DFT results

## magnesium monoxide (MgO), boron-nitrogen pair (B$_{\mathrm{Mg}}$–N$_{\mathrm{O}}$), charge -1, spin 1/2, about Cs symmetry, nucleus: O with 6 Mg at 2.02 to 2.12 Å, 4.02 Å from the atom with the most spin
r²SCAN on HSE06 geometries results
remark: this charge is never the stable one
quadrupole coupling eQVzz/h of ¹⁷O: 0.38 MHz
net spin on the atom (in its Voronoi cell): 0.004 electrons

## ordered Hf$_{0.5}$Zr$_{0.5}$O$_{2}$ in #7, substitutional silver on the hafnium site, polar orthorhombic phase, Hf and Zr in alternate (001) planes, charge -2, spin 1/2, about C1 symmetry, nucleus: O with 2 Zr at 2.12 to 2.19 Å, 1 Hf at 2.19 Å and 1 Ag at 2.21 Å, 2.21 Å from the atom with the most spin
PBEsol on HSE06 geometries results
remark: the sign means little, as η is near 1
quadrupole coupling eQVzz/h of ¹⁷O: 1.41 MHz

## m-zirconium(IV) oxide, silicon-silicon pair (Si$_{\mathrm{Zr}}$–Si$_{\mathrm{Zr}}$), charge +1, spin 1/2, about C1 symmetry, nucleus: O with 1 O at 2.13 Å and 3 Zr at 2.16 to 2.21 Å, with the most spin
r²SCAN on HSE06 geometries results
quadrupole coupling eQVzz/h of ¹⁷O: -7.83 MHz
net spin on the atom (in its Voronoi cell): 0.559 electrons

## monoclinic hafnium(IV) oxide, fluorine-lutetium pair (F$_{\mathrm{O}}$–Lu$_{\mathrm{Hf}}$), charge +1, spin 1/2, on the O site with 3 Hf at a mean 2.08 Å, about C1 symmetry, nucleus: O with 2 Hf at 2.13 to 2.15 Å and 1 Lu at 2.38 Å, with the most spin
r²SCAN on HSE06 geometries results
quadrupole coupling eQVzz/h of ¹⁷O: -10.8 MHz
net spin on the atom (in its Voronoi cell): 0.613 electrons

## corundum (aluminum(III) oxide), calcium-copper pair (Ca$_{\mathrm{Al}}$–Cu$_{\mathrm{i}}$), charge -1, spin 1/2, about C3 symmetry, nucleus: O with 4 Al at 1.80 to 2.00 Å, 4.42 Å from the atom with the most spin, mean of 3 alike
PBEsol on HSE06 geometries results
remark: this charge is never the stable one; the sign means little, as η is near 1
quadrupole coupling eQVzz/h of ¹⁷O: -2.02 MHz

## hafnium(IV) silicate (HfSiO$_{4}$) in #141, substitutional manganese on the hafnium site, charge -1, spin 2, about C2v symmetry, nucleus: O with 1 Si at 1.60 Å and 1 Hf at 2.01 Å, 2.58 Å from the atom with the most spin, mean of 2 alike
r²SCAN on HSE06 geometries results
quadrupole coupling eQVzz/h of ¹⁷O: -3.18 MHz
net spin on the atom (in its Voronoi cell): 0.025 electrons

## α-quartz silicon(IV) oxide in #154, substitutional iridium on the silicon site, charge -2, spin 1/2, about C1 symmetry, nucleus: O with 1 Si at 1.58 Å and 1 Ir at 2.03 Å, 2.03 Å from the atom with the most spin
PBEsol on HSE06 geometries results
remark: the sign means little, as η is near 1
quadrupole coupling eQVzz/h of ¹⁷O: 3.38 MHz

## bixbyite yttrium sesquioxide, substitutional aluminum on the yttrium site, charge +2, spin 1, on the Y site with 6 O at a mean 2.28 Å, about C2 symmetry, nucleus: O with 4 Y at 2.22 to 2.38 Å, 2.74 Å from the atom with the most spin, mean of 2 alike
PBEsol on HSE06 geometries results
remark: the sign means little, as η is near 1
quadrupole coupling eQVzz/h of ¹⁷O: -1.88 MHz